| Compound | Space group | System | Functional | Remark | Result |
|---|---|---|---|---|---|
| rhombohedral titanium ditelluride | #166 | - | HSE12 | - | average DOS within approximately ±0.2 eV of the Fermi level 0.244 states/eV per atom; mean magnitude of the group velocity on the Fermi surface 5.012 10⁵ m/s |
| rhombohedral Zr2VRe | #166 | - | r²SCAN | - | formation energy from the elements -0.21 eV atom⁻¹ |
| rhombohedral copper gallium sulfide | #166 | - | MACE-MPA-0 (machine-learned potential) | - | lowest zone-center optical phonon frequency (negative if imaginary) 74.31 1/cm |
| rhombohedral Y2PdTe | #166 | - | r²SCAN | - | lowest zone-center optical phonon frequency (negative if imaginary) 97.30 1/cm; 300 K lattice-scattering resistivity in the basal plane 81.55 μΩ cm; phonon contribution to the c-axis resistivity at 300 K 75.41 μΩ cm; λ 0.612; electron MFP at 300 K 3.867 nm |
| cubic TaMnIrAl | #216 | +1.5% uniaxial strain along [111] | MACE-MPA-0 (machine-learned potential) | without LO-TO splitting | highest-frequency Γ mode without LO–TO splitting 295 1/cm |
| SnGeCO6 | P312 | - | MACE-MPA-0+D3(BJ) (machine-learned potential) | - | cell volume per atom 9.3 Å³ per atom |
| tetragonal Ba2MgS2Cl2 | #139 | - | MS1 | - | average electron effective mass 0.82 mₑ |
| Na2Li2SrP2 | R-3m | - | PET-OMAD-S (machine-learned potential) | - | formation energy from the elements -0.69 eV atom⁻¹ |